Fe3Ni8 [C2/m] by SevenNet-0 (machine-learned potential) → G_VRH 53.89 GPa, Young's modulus E in the Hill approximation 146.2 GPa, Poisson's ratio ν_H in the Hill approximation 0.356, longitudinal wave speed c_L in a polycrystal 5.267 km/s, polycrystalline transverse sound velocity 2.487 km/s, Θ_D (elastic) 374.2 K
V2Mo3 [R-3m] by PET-OMAD-S (machine-learned potential) → G_VRH 72.12 GPa, Young's modulus E in the Hill approximation 195.5 GPa, elastic stiffness constant C11 314.8 GPa, elastic stiffness constant C12 171.3 GPa, elastic stiffness constant C13 190.3 GPa, elastic stiffness constant C33 294.4 GPa
LaY3Au4Ge4 [C2/m] by PET-OMAD-S (machine-learned potential) → G_VRH 41.79 GPa, Young's modulus E in the Hill approximation 108.8 GPa, highest Γ-point phonon frequency of the simulation cell 220.7 1/cm, Poisson's ratio ν_H in the Hill approximation 0.301, longitudinal wave speed c_L in a polycrystal 3.903 km/s, polycrystalline transverse sound velocity 2.080 km/s
ZnSnAsSb [I212121] by SevenNet-0 (machine-learned potential) → G_VRH 12.83 GPa, Young's modulus E in the Hill approximation 35.26 GPa, Poisson's ratio ν_H in the Hill approximation 0.374, longitudinal wave speed c_L in a polycrystal 3.433 km/s, polycrystalline transverse sound velocity 1.539 km/s, Θ_D (elastic) 167.9 K
PdSnTeSe3 [P21] by PET-MAD-S 1.6 (machine-learned potential) → G_VRH 10.78 GPa, Young's modulus E in the Hill approximation 27.33 GPa, highest Γ-point phonon frequency of the simulation cell 219.7 1/cm, Poisson's ratio ν_H in the Hill approximation 0.268, longitudinal wave speed c_L in a polycrystal 2.388 km/s, polycrystalline transverse sound velocity 1.345 km/s
GaAlPSb [P2/m] by PET-OMat-S+D3(BJ) (machine-learned potential) → G_VRH 23.02 GPa, Young's modulus E in the Hill approximation 60.52 GPa, Poisson's ratio ν_H in the Hill approximation 0.315, theoretical Vickers hardness (H_v, empirical model) 3.475 GPa, longitudinal wave speed c_L in a polycrystal 4.517 km/s, polycrystalline transverse sound velocity 2.349 km/s
Mg4PtSn [R-3m] by PET-MAD-S 1.6 (machine-learned potential) → G_VRH 24.30 GPa, Young's modulus E in the Hill approximation 63.59 GPa, elastic stiffness constant C11 91.93 GPa, elastic stiffness constant C12 36.32 GPa, elastic stiffness constant C13 37.21 GPa, elastic stiffness constant C33 92.74 GPa
Nb10MoW [C2/m] by PET-MAD-S 1.6 (machine-learned potential) → G_VRH 23.18 GPa, Young's modulus E in the Hill approximation 65.42 GPa, highest Γ-point phonon frequency of the simulation cell 198.6 1/cm, ΔE_mix vs. P-3m1 Nb5Mo and P-3m1 Nb5W 0.839 meV/atom, Poisson's ratio ν_H in the Hill approximation 0.411, longitudinal wave speed c_L in a polycrystal 4.035 km/s